Computed values

| compound | case | method | remark | binding energy of the reactant to the surface (negative if bound) [eV] | ΔE_rxn (separated reactants → separated products, best site found) [eV] |
|---|---|---|---|---|---|
| α-cristobalite SiO2(101) with 4.9 single silanols per nm² | reaction Zn-O-H* + SiCl4 → Zn-O-SiCl3* + HCl (next cycle's ligand exchange; following O-H* + ZnMe2 → O-ZnMe* + CH4 and then O-ZnMe* + H2O → O-Zn(OH)* + CH4; the grafted Zn is bonded to one O and one OH of the surface), 1.63 nm² cell | rev-vdW-DF2//r2SCAN+rVV10 | not checked against measurements | -0.42 | -0.55 |